DFT results

Calculations on a neutral iron vacancy defect (Vac_Fe) (site 1 of 3) in Fe4 Mn1 Ni4 Pt3 [Pmmm, no. 47] (supercell size: 48 atoms, reference: pure elements) with r²SCAN yield a formation energy of 1.47 eV.
Calculations on a manganese dopant on a silicon site (Mn_Si) in tetragonal SiS2 [I-42d, no. 122] (sublattice concentration 1/8) with SCAN (remark: doubtful: it includes the strain energy of another functional's geometry) yield a substitution energy of 1.58 eV.
With r2SCAN+D3(BJ), we obtain for a phosphorus dopant on a nickel site (P_Ni) in CdI2-type NiO2 (sublattice concentration 1/9) (remark: doubtful) a substitution energy of -3.90 eV.
With N12, we obtain for a lithium dopant on a tungsten site (Li_W) in P2 W1 [Cmc21, no. 36] (sublattice concentration 1/12) (remark: doubtful: it includes the strain energy of another functional's geometry) a substitution energy of 2.36 eV.
Calculations on Cu2 Ga1 Ge1 La1 [I4mm, no. 107] with r²SCAN yield a density of states within about 0.4 eV of the Fermi level of 0.368 states/eV per atom.
With PET-MAD-S 1.6 (machine-learned potential), we obtain for W2TiSiC4 [P3m1] an elastic constant C44 of 64.19 GPa, a Poisson's ratio (Hill average) of 0.343, a longitudinal speed of sound in a polycrystal of 5.984 km/s, a transverse speed of sound in a polycrystal of 2.929 km/s and an elastic Debye temperature of 425.7 K.
With v2-sregTM, we obtain for a lutetium dopant on an yttrium site (Lu_Y) in Cr1 Mn1 Si2 Y1 [I-4m2, no. 119] (sublattice concentration 1/5) a density of states within about 0.4 eV of the Fermi level of 0.704 states/eV per atom, a spin polarisation near the Fermi level of 14.92 %, a net spin moment of the cell of 2.099 μB and a largest spin moment on one atom of 2.552 μB.
Calculations on an antimony dopant on a selenium site (Sb_Se) (site 2 of 3) in a sheet of Cu1 Nb2 Se6 (sublattice concentration 1/18) with MACE-MPA-0 (machine-learned potential) yield a substitution energy of 0.98 eV.
With HSE, we obtain for Fe substituting for Ru in RuB [Immm] (6.25% Fe) a density of states within about 0.4 eV of the Fermi level of 0.238 states/eV per atom.
Calculations on a tantalum dopant on a cadmium site (Ta_Cd) in wurtz-stannite Cu2CdSiS4 (sublattice concentration 1/4) with HSE yield a lattice constant a of 7.617 Å, a lattice constant b of 6.511 Å, a lattice constant c of 6.241 Å, a mean distance from the doped site to its 4 nearest neighbours of 2.428 Å and a change in volume per atom of -0.739 %.
With EAM (force field), we obtain for a Co1 Fe1 Pt2(1 1 0) slab [Pmmm, no. 47] (d_slab = 4.3 Å) (remark: doubtful) a surface energy of 2.44 J/m2.
With TPSS, we obtain for W3SeS [Cmcm] (remark: doubtful: it includes the strain energy of another functional's geometry) an energy of mixing from W3S2 and W3Se2 in the I4/mmm structure of 5.068 meV/atom.
With r²SCAN, we obtain for a Sr1 Zn1(0 0 1) slab [Pnma, no. 62] (d_slab = 12.4 Å) (remark: doubtful) a density of states within about 0.2 eV of the Fermi level of 0.828 states/eV per atom.
With HSE, we obtain for the (001) surface of Y2Al3Si2 [C2/m] (19.3 Å film) a density of states within about 0.2 eV of the Fermi level of 0.336 states/eV per atom.
Calculations on an Al4 Np1(1 0 0) slab [Imma, no. 74] (d_slab = 6.6 Å) with GGA-PBEsol (remark: not the ground state; doubtful) yield a density of states within about 0.2 eV of the Fermi level of 1.883 states/eV per atom and a spin polarisation near the Fermi level of 70.99 %.
Calculations on Co5 Fe1 Mn2 Ni12 [Pm, no. 6] with r²SCAN yield a density of states within about 0.4 eV of the Fermi level of 0.777 states/eV per atom, a spin polarisation near the Fermi level of -59.20 %, a largest spin moment on one atom of 3.618 μB and an energy of mixing from MnFe3Ni6 and MnCo3Ni6 in the P21/m structure of -3.885 meV/atom.